Simulation summary

With r²SCAN+rVV10 with HSE06 band edges, we obtain for the Kᵢ defect in triclinic K₃AlP₂ (P-1) (under the most favorable growth conditions for the defect) a formation energy ΔE_f with the Fermi level at the center of the bandgap of 0.43 eV.
With DFT-r2SCAN, we obtain for the (10-1) surface of La2ZnTiO6 (P21/c) (ending in O over O and O, from the bulk band edges) a conduction band minimum below the vacuum level of 2.5 eV.
Calculations on the V_Ag defect in orthorhombic Ba₄AgAuO₆ (Cmcm) (under the most favorable growth conditions for the defect) with r²SCAN with HSE06 band edges (remark: further charges may be stable) yield a formation energy ΔE_f with the Fermi level at the center of the bandgap of 0.48 eV.
With DFT-HSE06, we obtain for the (011) surface of Sn(SeO3)2 (P21/c) (ending in O over Se and O, from the bulk band edges) an ionization potential (IP) of 8.8 eV.
With r²SCAN+rVV10, we obtain for the tetragonal NH₄K₅Zn₄Sn₅S₁₇ (100) surface (I-4m2) (S-terminated, with 2 K, Sn and ZnS₅ beneath, from the bulk band edges) a conduction band minimum below the vacuum level of 3.2 eV.
Calculations on the Ru_Ta defect in orthorhombic tantalum(V) nitride (Wyckoff position 8f (0, 0.13, 0.56)) with DFT-HSE06 yield an emission linewidth at 300 K for hole capture by the -1 charge state of 0.46 eV.
With DFT-r2SCAN, we obtain for the V_Ga defect in monoclinic InGaZnO₄ (IGZO) (P2/m) (chemically ordered alloy) (remark: v_Ga can rearrange into a lower defect) a metastable trap level E_t − E_v (−1/−2) of 0.66 eV and a metastable trap level E_t − E_v (−2/−3) of 0.99 eV.
Calculations on interstitial O in Pb5O4(SO4) (P21/c) with DFT-HSE06 yield a trap level E_t − E_v (+2/0) of 0.71 eV, a trap depth E_c − E_t (+2/0) of 2.73 eV, a trap level E_t − E_v (0/−2) of 1.57 eV and a trap depth E_c − E_t (0/−2) of 1.88 eV.
Calculations on the monoclinic Ag₂Sn₃Se₄ (110) surface (C2/m) (Sn-terminated, with AgSe beneath) with r²SCAN+rVV10 yield a directionally averaged tensile surface stress of -0.2 N/m.
Calculations on the Sn_Ga defect in GaSb (gallium antimonide) with DFT-HSE06 (remark: further charges may be stable) yield a trap level E_t − E_v (+1/0) of 0.87 eV and a trap depth E_c − E_t (+1/0) of 0.00 eV.
Calculations on the (110) surface of Ca2Ru3O8 (C2/m) (ending in O over O and Ca, from the bulk band edges) with DFT-HSE06 yield a conduction band minimum below the vacuum level of 3.7 eV.
With DFT-r2SCAN, we obtain for the tetragonal Ca₂ZnN₂ (001) surface (I4/mmm) (Ca-terminated, with N beneath) a lowest empty surface level below the bottom of the conduction band of 0.37 eV and a directionally averaged tensile surface stress of 2.7 N/m.
With r²SCAN+rVV10, we obtain for a random alloy of W0.95Hf0.05Se2 (P63/mmc) a ΔE_mix of 16.8 meV per atom, an Ω (regular solution model) of 1.058 eV per shared site, a net spin magnetic moment per atom of 0.01 Bohr magnetons per atom, a volumetric mass density of 9.09 g/cm3 and an excess volume relative to Vegard's law of -0.5 %.
With DFT-r2SCAN, we obtain for the monoclinic Zr₂V₂C₃ (001) surface (C2/m) (V-terminated, with C beneath) a change in distance of the outermost V atoms from the slab midplane on relaxation of -0.09 Å.
With DFT-r2SCAN, we obtain for Pt on Si's site next to Zn on Si's site in diamond cubic Si (Fd-3m) a trap level E_t − E_v (0/−1) of 0.73 eV.
With r²SCAN+rVV10, we obtain for the (01-1) surface of C2H16N4O18P2U2 (P-1) (ending in O over OHN) a change in distance of the outermost O atoms from the slab midplane on relaxation of -0.25 Å.
With r²SCAN+rVV10, we obtain for the orthorhombic SrYAgTe₃ (010) surface (Cmcm) (Sr-terminated, with 2 Te beneath, from the bulk band edges) a conduction band minimum below the vacuum level of 2.4 eV.
With DFT-HSE06, we obtain for the trigonal LaInTeO₆ (10-10) surface (P-31c) (terminated by In (out of InTeO₂), with 2 O, TeO₂ (out of InTeO₂) and 2 O beneath, from the bulk band edges) an ionization potential (IP) of 7.2 eV.
With r²SCAN with HSE06 band edges, we obtain for the Cr_Cu defect in wurtzite-stannite Cu₂CdSiSe₄ a number of unpaired electrons (q = +1) of 4 and a number of unpaired electrons (q = 0) of 5.
Calculations on migration of the F interstitial in GaP (gallium phosphide) (charge state -1) with DFT-HSE06 (remark: not checked against measurements) yield an activation energy for 3D migration of 1.09 eV.
With r²SCAN+rVV10, we obtain for tetragonal ordered Hg₀.₅Cd₀.₅Te (P-4m2) a formation enthalpy of -0.3 eV per atom.
With r²SCAN+rVV10 with HSE06 band edges, we obtain for the N_S defect in orthorhombic HgCd₂S₃ (Cmc2₁) (at (0.17, 0.34, 0.12) on the 8b Wyckoff position) a number of unpaired electrons (q = +2) of 1, a number of unpaired electrons (q = +1) of 0.00 and a number of unpaired electrons (q = -1) of 0.00.
Calculations on the orthorhombic CaLa₃O₄Se₃ (010) surface (Amm2) (CaLa₃O₄Se₃-terminated, with CaLa₃O₄Se₃ beneath) with DFT-r2SCAN yield a change in distance of the outermost Ca atoms from the slab midplane on relaxation of -0.37 Å, a change in distance of the outermost La atoms from the slab midplane on relaxation of -0.17 Å and a change in distance of the outermost O atoms from the slab midplane on relaxation of -0.11 Å.
Calculations on the orthorhombic Sr₂MoO₄ (001) surface (Pbca) (terminated by half a plane of O, with O, Sr₂Mo, O, 2 O and O beneath) with r²SCAN+U yield a γ_surf of 1.1 J m-2.